{"formula": "Cu6SnGe", "sg": "P-6m2", "xc": "GGA-PBEsol", "computed band gap [eV]": 0.00}